DFT results

substrate-free ZrO2 film 10 cation layers thick, cut parallel to the (011) plane of the monoclinic P21/c crystal, bare / r2SCAN+rVV10 (remark: not checked against measurements) / γ_surf (mean of both faces): 1.8 J/m2 / ΔE_tot w.r.t. the bulk P21/c phase: 426.9 meV per cation / abs. face-to-face vacuum-level offset: 0.00 eV
isolated slab with 8 metal-atom layers built from bulk ferroelectric Pca21 HfO2 in the (110) orientation, polar axis c, with 1 HF taken up on each face per 36 Å² cell / r2SCAN on r2SCAN+rVV10 geometries (remark: not checked against measurements) / γ_surf (mean of both faces, relative to the crystal and free HF at 0 K): 0.5 J/m2 / E − E_ref (ref.: bulk monoclinic P21/c with isolated HF at 0 K): 217.2 meV per cation / energy of the uncleaved crystal above the bulk monoclinic phase (space group P21/c): 61.7 meV per cation / adsorption energy per HF relative to the bare film (negative if favorable): -2.906 eV
free-standing Hf0.5Zr0.5O2 slab (parent phase: tetragonal P42/nmc, orientation: (100), cation layers: 8), indexed on a 3.6 × 3.6 × 5.2 Å cell, Hf and Zr in alternate planes, with 3 × (O replaced by NH) on each face per 37 Å² cell / r2SCAN+rVV10 (remark: not checked against measurements; it may have no barrier to the lower form; only metastable) / γ_surf (mean of both faces, relative to the crystal and free NH3 and H2O at 0 K): 3.0 J/m2 / formation energy relative to bulk monoclinic P21/c and gas-phase NH3 and H2O at 0 K: 975.0 meV per cation / energy relative to the most stable structure found for this film: 31 meV per cation